Calculations on a rhodium dopant on a germanium site in tetragonal GeO$_2$ with DD-RSH-CAM (remark: less sure for a partly filled d or f shell; the host's gap may be too wide) yield a (+1/0) CTL above the VBM of 1.23 eV, a (+1/0) CTL below the CBM of 3.96 eV, a (0/-1) CTL above the VBM of 2.58 eV and a (0/-1) CTL below the CBM of 2.62 eV.

With HSE06 ΔSCF on r2SCAN geometries, we obtain for an O atom (neighbours Ga at 1.84 Å (which has 4 O), In at 2.01 Å (4 O), In at 2.31 Å (6 O)) in amorphous 2:1:3 indium-gallium-zinc oxide (defect-free, melt-quenched sample 6) (remark: not checked against measurements; a learned potential made the glass) an O 1s core-level binding energy shift relative to the O average in the defect-free film of 0.14 eV.

With r2SCAN+rVV10, we obtain for sphalerite-type AlN with Sr and Zr occupying 12.5% and 12.5% of the cation sublattice, respectively (zero external stress, random alloy modelled by one Al$_{36}$Sr$_6$Zr$_6$N$_{48}$ SQS) an ECN of N of 3.5 and a mean bond distance of N to its bonded neighbours of 1.935 angstrom.

Calculations on gold in an interstitial position in cubic BAs (space group F$\bar{4}$3m) with r2SCAN with HSE06 band edges (remark: a lower state may be missing) yield a highest stable defect charge state of 1 e and a lowest stable net charge of -1 e.

With ωB97X-D3(BJ), we obtain for HfH$_2$(CH$_3$O)$_2$ + SiH$_4$ → HfH$_3$(CH$_3$O) + SiH$_3$OCH$_3$ (gas-phase ligand exchange) an activation entropy at 298 K and 1 bar relative to the separated reactants on the singlet surface of -166.2 J/(mol K) and a zero-point energy correction to the activation enthalpy from separated reactants (singlet pathway) of 11.0 kJ/mol.

With optB86b-vdW, we obtain for a 3-layer stack of H-MoTe2 in AbA BcB CbC stacking (stacking written from the bottom layer up, anion sites capitalized) (remark: not checked against measurements; sensitive to the choice of valence shells) an interlayer binding energy per van der Waals gap of 25.47 meV Å⁻².

With r²SCAN, we obtain for an In atom (neighbours O at 2.12, 2.13, 2.20, 2.29, 2.31 and 2.46 Å; nearest metal Ga at 3.15 Å; 2.14 Å from the defect) at an O vacancy (charge +1; the missing O was bonded to 2 In and 1 Ga; nearest metals Ga at 1.8 Å, In at 2.1 Å, In at 2.3 Å, In at 3.2 Å and Ga at 3.3 Å) in amorphous In-Ga mixed oxide with a molar In-to-Ga ratio of 2:1 (remark: a learned potential made the glass; the structure isn't a minimum in HSE06; it may ionize in a larger cell; this form is never the stable one in HSE06) a s-like net spin within the atom's PAW radius of 0.023 electrons, a p-orbital spin population in the atom's PAW sphere of 0.015 electrons and a spin-up minus spin-down d occupation in the atom's PAW sphere of 0.004 electrons.

With r2SCAN + one-dimensional multiphonon theory with HSE06 coupling, we obtain for a carbon dopant on an oxygen site in hexagonal La$_2$O$_3$ (space group P$\bar{3}$m1) (overall spin moment 1 μB when the defect charge is +3, 2 μB when it is +2, metastable arrangement when it is +3) (remark: one charge is never the lowest (negative U); other routes probably dominate; such values missed their lab check badly, and real capture can be far faster) a direct MPE electron capture cross section at 300 K (initial charge +3) of 1.3e-23 cm².

With r2SCAN+rVV10 on rescaled rev-vdW-DF2 geometries, we obtain for niobium incorporated at one Si lattice site 5.3 Å beneath the ZrSi$_2$(021) surface (Si-terminated) (setting with b > a > c, off-site relaxation of Nb) (remark: the same calculation in rev-vdW-DF2 missed its lab check on pure metals) a formation energy of substitutional Nb on the Si site (referenced to the elemental solids) of 2.61 eV.

With r2SCAN+rVV10 with HSE06 band edges, we obtain for a silicon dopant on a bismuth site in tellurobismuthite (Bi$_2$Te$_3$) (remark: spin-orbit coupling matters here, and is left out; this method missed its lab check) a (+1/-1) CTL above the VBM of 0.33 eV and a (+1/-1) CTL below the CBM of 0.52 eV.

Calculations on an O atom (bonded to 4 Zn; 3.58 Å from the defect) at an O vacancy holding one H (charge -1; as H on metal; the missing O was bonded to 4 Zn; nearest metals Zn at 1.7 Å, Zn at 1.8 Å, Zn at 1.9 Å, Zn at 2.1 Å and Zn at 3.2 Å) in amorphous In-Zn oxide (In:Zn = 1:5) with LAK on r2SCAN geometries (remark: such values missed their lab check; a learned potential made the glass; it may ionize in a larger cell; metals trap two of the electrons, and in HSE06 such forms are almost never as stable as charge +1) yield a ¹⁷O C_Q of -1.70 MHz.

With DD-r2SCAN, we obtain for tungsten in an interstitial position in alpha-Al$_2$O$_3$ (spin magnetic moments of 0 and 1 μB in charge states 0 and -1, respectively) (remark: one charge is never the lowest (negative U)) a mass-weighted lattice relaxation ΔQ between the 0 and -1 charge states of 7.90 amu^½ Å and a largest single-atom relaxation between charge states 0 and -1 of 1.32 angstrom.

Calculations on a manganese dopant on an aluminum site in w-AlN (spin magnetic moments of 3 and 4 μB in charge states +1 and 0, respectively) with HISS + one-dimensional multiphonon theory with HSE06 coupling (remark: from an extrapolated curve; other routes probably dominate; such values missed their lab check badly, and real capture can be far faster) yield a hole capture cross-section σ$_p$ at 300 K via direct multiphonon emission, defect charge q = 0 before capture of 3.3e-19 cm².

With LAK on r2SCAN geometries, we obtain for an O atom (bonded to 2 In and 2 Ga at 1.91 to 2.48 Å) in amorphous In-Ga mixed oxide with a molar In-to-Ga ratio of 1:2 (defect-free, melt-quenched sample 7) (remark: such values missed their lab check; a learned potential made the glass) a ¹⁷O C_Q of 3.09 MHz.

With r²SCAN, we obtain for the 24 Ga atoms in amorphous Ga-Zn mixed oxide with a molar Ga-to-Zn ratio of 1:2 (defect-free, melt-quenched sample 6) (remark: not checked against measurements; a learned potential made the glass) a mean Ga 1s core-level binding-energy shift in the initial-state approximation for the 20 sites bonded to 4 O, with respect to the mean of all Ga sites of -0.01 eV and a mean Ga 1s core-level binding-energy shift in the initial-state approximation for the 4 sites bonded to 5 O, with respect to the mean of all Ga sites of 0.06 eV.

Calculations on a Ga atom (bonded to 4 O; 3.97 Å from the defect) (the higher in coupling of 2 such) at an O vacancy (charge 0; the missing O was bonded to 3 Ga and 1 Zn; nearest metals Ga at 1.6 Å, Ga at 1.8 Å, Ga at 2.1 Å, Zn at 2.7 Å and Ga at 3.5 Å) in amorphous Ga-Zn mixed oxide with a molar Ga-to-Zn ratio of 5:1 with r²SCAN (remark: such values missed their lab check; a learned potential made the glass) yield a gallium-71 quadrupolar coupling C_Q of 24.4 MHz and an EFG asymmetry parameter η of 0.46.

Calculations on an O atom (bonded to 2 Ga and 1 Zn at 1.88 to 1.93 Å) in amorphous Ga-Zn oxide (Ga:Zn = 2:1) (defect-free, quenched sample 7) with r2SCAN with semicore states (remark: such values missed their lab check; a learned potential made the glass) yield a ¹⁷O C_Q of 5.69 MHz.

With LC-ωPBE-D3(BJ)/SMD//B3LYP-D4, we obtain for HF-mediated Sn–O bond scission in the SnO$_2$ model cluster SnF$_3$-OSn(OH)$_3$ in water (3 additional explicit H₂O, etchant at 1 mol L⁻¹, path starting with binding of the new group at the metal center) (remark: this method missed its lab check; includes the metal's uptake of water; the metal may hold too few waters; forms with a further bridge, which can be much lower, were left out) a reactant-complex free energy at 25 °C, referenced to the free reactants of -138.8 kJ/mol, a Gibbs energy of activation for TS1 measured from the separated reactants (Sn-F formation and H transfer, 25 °C) of -99.7 kJ/mol, a Gibbs free energy change from the separated reactants to the bond-intact intermediate bearing a new non-water ligand on the metal center at 25 °C of -175.2 kJ/mol, a G(TS2) − G(separated reactants) for the Sn–O bond-breaking step at 25 °C of -104.7 kJ/mol and a product-complex free energy at 25 °C, referenced to the free reactants of -145.6 kJ/mol.

With r2SCAN molecular dynamics, we obtain for the recoil ejection of MoF from the surface of initially adsorbate-free Mo(100) slab with F added at an areal density of 2.5 nm⁻² (collective kick of the MoF unit (shared ligands in) along the surface normal, outward, 9 Mo–Mo and 1 F–Mo bonds to the surface, Mo at −1.67 Å relative to the highest atom, 0.79 nm² cell, 0 K, one 7.908 eV trajectory) an E$_{kin}$,⊥(MoF) at t = 15.34 fs of 6.54 eV, an E$_{kin}$,⊥(MoF) at t = 31.86 fs of 4.86 eV, an E$_{kin}$,⊥(MoF) at t = 50.37 fs of 3.62 eV, an E$_{kin}$,⊥(MoF) at t = 73.57 fs of 2.57 eV, an E$_{kin}$,⊥(MoF) at t = 96.45 fs of 1.91 eV and an E$_{kin}$,⊥(MoF) at t = 128.17 fs of 1.26 eV.

With G0W0@r2SCAN + r2SCAN relaxation energies, we obtain for silver in an interstitial position in ordered Sc$_{0.125}$Al$_{0.875}$N (space group Cm) (ordered alloy) (remark: a lower state may be missing; less sure for a partly filled d or f shell; a charge may not be stable; an unsure finite-size correction; the carriers may be the host's own; the host's gap may be too narrow; not converged with the cell's size; not checked against measurements) a (+3/+2) CTL above the VBM of 0.07 eV.

Calculations on N$_2$ as a molecular interstitial in a low-density model of amorphous InGaZnO$_4$ at 5.24 g/cm³ with HISS (remark: a learned potential made the glass; not checked against measurements; a lower hop is often missed; one hop doesn't show how mobile it is; the sites that gave a value needn't be typical) yield a scatter (one standard deviation) among sites beside voids of the barrier for the easiest single jump of N$_2$ to another position in charge state 0 of 1.48 eV.

With PBEsol on r2SCAN geometries, we obtain for vacancy-mediated migration of cobalt in TiSi$_2$ (space group Cmcm) (replacing titanium, paired with a titanium vacancy, with a < c < b) (remark: the same calculation in r2SCAN missed its lab check; an upper bound; a lower path may be missing) a diffusion activation energy at constant vacancy concentration of 4.02 eV.

Calculations on ZrCl$_4$ adsorbate on D0₂₃-type ZrAl$_3$(110), Al termination with RPBE//rev-vdW-DF2 (remark: the same calculation in rev-vdW-DF2 missed its lab check on binding energies) yield a harmonic free energy of adsorption at 10 Pa and 200 °C of 0.26 eV, a harmonic free energy of adsorption at 10 Pa and 300 °C of 0.53 eV and a harmonic free energy of adsorption at 10 Pa and 400 °C of 0.80 eV.

Calculations on magnesium in an interstitial position in rhombohedral Bi$_2$Se$_3$ (best-case growth conditions for incorporation, μ_Mg = -2.21 eV with the elemental standard state as zero) with r2SCAN+rVV10 with HSE06 band edges (remark: a lower state may be missing; not checked against measurements) yield a formation energy (charge +2, Fermi level at VBM) of -0.64 eV and a defect formation energy E^f for a mid-gap Fermi level of 0.17 eV.